Computed values

Sn2MgBeAs4 (I-42m, #121) by PET-OMAD-S (machine-learned potential) -> second-order elastic constant C44 35.33 GPa, Poisson's ratio (Voigt–Reuss–Hill average) 0.293, polycrystalline longitudinal sound velocity 4.353 km s⁻¹, shear sound speed (polycrystalline) 2.355 km s⁻¹, Debye temperature ΘD from the average sound velocity 269.4 K
Ta3CrMo2 (P4/mmm) by PET-OMat-S (machine-learned potential) -> second-order elastic constant C44 42.46 GPa, Poisson's ratio (Voigt–Reuss–Hill average) 0.378, polycrystalline longitudinal sound velocity 4.692 km s⁻¹, shear sound speed (polycrystalline) 2.081 km s⁻¹, Debye temperature ΘD from the average sound velocity 276.2 K
Al3PtBa (I4mm, #107) by MACE-MPA-0 (machine-learned potential) -> second-order elastic constant C44 43.50 GPa, Poisson's ratio (Voigt–Reuss–Hill average) 0.284, polycrystalline longitudinal sound velocity 4.226 km s⁻¹, shear sound speed (polycrystalline) 2.321 km s⁻¹, Debye temperature ΘD from the average sound velocity 273.7 K
AgCuFe2O4 (P-6m2) by PET-OMat-S (machine-learned potential) -> second-order elastic constant C44 31.92 GPa, Poisson's ratio (Voigt–Reuss–Hill average) 0.271